La₃BiIn₄O₁₂ [#6] was studied in DFT (r2SCAN), where its hole effective mass mh* harmonically averaged over directions equals 2.834 m0 and its mixing enthalpy with respect to Pnma BiInO₃ and Pnma LaInO₃ equals 2.291 meV/atom. Within SevenNet-l3i5 (machine-learned potential), RbAgO₂ [#47] is found to have an atomic volume of 18.8 Å3/atom. Within r²SCAN+rVV10, a neutral native Rh interstitial (Rhᵢ) in YRhBC [#129] (supercell size: 32 atoms, reference: pure elements) (remark: doubtful: it includes the strain energy of another functional's geometry) is found to have a formation enthalpy of 3.07 eV. an AgMnSe₂(101̄0) slab [#164] (film 9.8 angstroms in thickness) was studied in DFT (r2SCAN), where its E_surf equals 0.41 J/m^2. Within DFT (r2SCAN), a neutral Ge vacancy (5-fold site) in Sr2Mg4SnGe3 [P-4m2] (30-atom cell) is found to have a N(E) within ~0.4 eV of EF of 0.209 states/eV per atom. Within hybrid DFT (HSE06), a Hf₂ZrSiC₄(112̄0) slab [#156] (film 3.5 angstroms in thickness) is found to have an ionization potential (IP) of 3.94 eV. A neutral vacancy on the Nb sublattice (VNb) in Ta₅NbC₆ [#164] (48-site supercell) was studied in hybrid DFT (HSE06), where its N(E) within ~0.4 eV of EF equals 0.249 states/eV per atom. Within DFT-PBEsol, WMo2VTe8 [P3m1] (remark: doubtful: the moment doesn't fit the electron count, so bands are partly filled on this k-mesh) is found to have a maximum local spin moment of 1.222 Bohr magnetons. Within r²SCAN+D3(BJ)-ATM, Sn incorporated on the As sublattice (SnAs) in Cs₂Al₂As₂O₉ [#2] (site fraction 1/8) is found to have a substitutional energy of 2.52 eV. The (001) surface of BaHfSe3 [Cmcm] (13.0 Å film) was studied in DFT (r2SCAN), where its calculated smallest direct gap equals 1.290 eV. A sheet of In2Ga2Se3Te was studied in HISS+SOC (remark: doubtful), where its ionization potential (IP) equals 6.55 eV. Within mBEEF, a TaRu₃Al₂(110) slab [#123] (film 8.7 angstroms in thickness) is found to have a work function φ of 4.76 eV.